dissociation of adsorbed Ir(CH3C(O)CHC(CH2)O) into adsorbed Ir and adsorbed CH3C(O)CHC(CH2)O on Al/Ir-terminated IrAl(110) by r²SCAN+rVV10//rev-vdW-DF2 (remark: the same calculation in rev-vdW-DF2 missed its lab check; an earlier saddle may be higher; the saddle is mainly another motion than the bond's breaking) -> activation barrier from the adsorbed reactant 1.36 eV
reaction Ni(CH3N(CH3)CH2CHN(CH3)CH3)* → Ni* + CH3N(CH3)CH2CHN(CH3)CH3* on Ni-terminated δ-Ni2Si(100) (axes b < a < c) by rev-vdW-DF2 (remark: this method missed its lab check) -> activation barrier from the adsorbed reactant 0.76 eV
surface reaction HCHO_ads → HCO_ads + H_ads on NiSi(111), Ni/Si termination by optB88-vdW//rev-vdW-DF2 (remark: the same calculation in rev-vdW-DF2 missed its lab check) -> activation barrier from the adsorbed reactant 0.95 eV, energy of the transition state relative to the gas-phase reactant -1.31 eV
reaction hfac* → CHC(CF3)O* + CF3CO* on Rh(211), hfac: hexafluoroacetylacetonate by rev-vdW-DF2 (remark: this method missed its lab check) -> activation barrier from the adsorbed reactant 0.82 eV
the reaction CCHCHCHC* → CCHCHCC* + H* on Al/Sc-terminated Al3Sc(111) by optB88-vdW//rev-vdW-DF2 (remark: the same calculation in rev-vdW-DF2 missed its lab check; a much lower path may exist) -> activation barrier from the adsorbed reactant 1.27 eV
formation of HfN* and I* from adsorbed HfNI on (100)-oriented HfN with Hf/N surface termination by RPBE//rev-vdW-DF2 (remark: the program warned about an electronic state; the saddle has no imaginary mode on a rigid slab; the saddle is mainly another motion than the bond's breaking) -> activation barrier from the adsorbed reactant 0.47 eV
TiCl4* → TiCl3* + Cl* on Si-terminated C54-TiSi2(111) with 17.6 Ti/nm² preadsorbed, 1.36 nm² cell by optB88-vdW//rev-vdW-DF2 (remark: the same calculation in rev-vdW-DF2 missed its lab check on clean surfaces' barriers; it may split as it lands; the program warned about an electronic state) -> activation barrier from the adsorbed reactant 0.16 eV
the reaction Ta(N(CH3)2)2N* → Ta(N(CH3)2)2* + N* on N-terminated ε-TaN(10-11) by rev-vdW-DF2 (remark: this method missed its lab check; the saddle has no imaginary mode on a rigid slab) -> activation barrier from the adsorbed reactant 1.62 eV